First-principles data

compound; space group; system; functional; E_vac − E_VBM [eV]
BaCdSbF; P4/nmm; (100) surface, 7.0 Å film; PBE+D3(BJ); 3.2
GaPO4; I-4; (100) surface, 7.4 Å film; SCAN; 9.0